Computed values

compound, symmetry, functional, remark, result
AgInTeS, "Cc, no. 9", r2SCAN with spin–orbit coupling, "The undoped crystal's own electrons and holes change the coefficient by 10 μV/K or more up to 10¹⁹ per cm³ at 900 K, and the second set's often at heavier doping and lower temperature too. Those values, of which some even have their sign reversed, hang on the gap, and on giving electrons and holes the same relaxation time. r2SCAN usually makes a gap too narrow. HSE06 gives these bands a gap of 1.09 eV", undoped Seebeck coefficient with scattering by density of states (600 K) -531 μV/K; undoped Seebeck coefficient with scattering by density of states (900 K) -343 μV/K
BaSrAg₂P₂, "P3̄m1, no. 164", r2SCAN with spin–orbit coupling, "The undoped crystal's own electrons and holes change the coefficient by 10 μV/K or more up to 10¹⁹ per cm³ at 600 K and up to 10¹⁹ at 900 K, and the second set's often at heavier doping and lower temperature too. Those values hang on the gap, and on giving electrons and holes the same relaxation time. r2SCAN usually makes a gap too narrow. HSE06 gives these bands a gap of 0.72 eV", undoped Seebeck coefficient with scattering by density of states (300 K) 625 μV/K; undoped Seebeck coefficient with scattering by density of states (600 K) 333 μV/K; undoped Seebeck coefficient with scattering by density of states (900 K) 236 μV/K
Cu₂InAlSe₄, "I4̄, no. 82", r2SCAN with spin–orbit coupling, "The undoped crystal's own electrons and holes change the coefficient by 10 μV/K or more up to 10¹⁸ per cm³ at 600 K and up to 10¹⁹ at 900 K, and the second set's often at heavier doping and lower temperature too. Those values, of which some even have their sign reversed, hang on the gap, and on giving electrons and holes the same relaxation time. r2SCAN usually makes a gap too narrow. HSE06 gives these bands a gap of 1.42 eV", undoped Seebeck coefficient with scattering by density of states (600 K) -508 μV/K; undoped Seebeck coefficient with scattering by density of states (900 K) -316 μV/K
La₂AgGaS₅, "Cmc2₁, no. 36", r2SCAN with spin–orbit coupling, "The undoped crystal's own electrons and holes change the coefficient by 10 μV/K or more up to 10¹⁸ per cm³ at 900 K, and the second set's often at heavier doping and lower temperature too. Those values hang on the gap, and on giving electrons and holes the same relaxation time. r2SCAN usually makes a gap too narrow. HSE06 gives these bands a gap of 2.11 eV", undoped Seebeck coefficient with scattering by density of states (900 K) -857 μV/K
ZnGeAsP, "I2₁2₁2₁, no. 24", HSE06 with spin–orbit coupling, -, undoped Seebeck coefficient with scattering by density of states (900 K) 69 μV/K
Ca4Sb2Te, I-42d, r2SCAN with spin–orbit coupling, -, undoped Seebeck coefficient with scattering by density of states (900 K) 742 μV/K
InSnSe₃, "P1̄, no. 2", HSE06 with spin–orbit coupling, -, undoped Seebeck coefficient with scattering by density of states (300 K) 14 μV/K; undoped Seebeck coefficient with scattering by density of states (600 K) 14 μV/K; undoped Seebeck coefficient with scattering by density of states (900 K) 11 μV/K
K2Ag4S3, C2/m, HSE06 with spin–orbit coupling, -, undoped Seebeck coefficient with scattering by density of states (600 K) -519 μV/K; undoped Seebeck coefficient with scattering by density of states (900 K) -327 μV/K
Bi2SeS2, Immm, r2SCAN with spin–orbit coupling, "The undoped crystal's own electrons and holes change the coefficient by 10 μV/K or more up to 10¹⁹ per cm³ at 600 K and up to 10²⁰ at 900 K, and the second set's often at heavier doping and lower temperature too. Those values, of which some even have their sign reversed, hang on the gap, and on giving electrons and holes the same relaxation time. r2SCAN usually makes a gap too narrow. HSE06 gives these bands a gap of 0.41 eV", undoped Seebeck coefficient with scattering by density of states (300 K) -143 μV/K; undoped Seebeck coefficient with scattering by density of states (600 K) -148 μV/K; undoped Seebeck coefficient with scattering by density of states (900 K) -144 μV/K
K₅Te₃, "I4/m, no. 87", HSE06 with spin–orbit coupling, -, undoped Seebeck coefficient with scattering by density of states (600 K) -706 μV/K; undoped Seebeck coefficient with scattering by density of states (900 K) -485 μV/K
calcium monophosphide, "P6̄2m, no. 189", HSE06 with spin–orbit coupling, -, undoped Seebeck coefficient with scattering by density of states (600 K) -73 μV/K; undoped Seebeck coefficient with scattering by density of states (900 K) 43 μV/K
rock-salt germanium(II) selenide, "Fm3̄m, no. 225", r2SCAN with spin–orbit coupling, "The undoped crystal's own electrons and holes change the coefficient by 10 μV/K or more up to 10¹⁸ per cm³ at 300 K, up to 10¹⁹ at 600 K and up to 10¹⁹ at 900 K, and the second set's often at heavier doping and lower temperature too. Those values hang on the gap, and on giving electrons and holes the same relaxation time. r2SCAN usually makes a gap too narrow. HSE06 gives these bands a gap of 0.14 eV", undoped Seebeck coefficient with scattering by density of states (300 K) 110 μV/K; undoped Seebeck coefficient with scattering by density of states (600 K) 82 μV/K; undoped Seebeck coefficient with scattering by density of states (900 K) 68 μV/K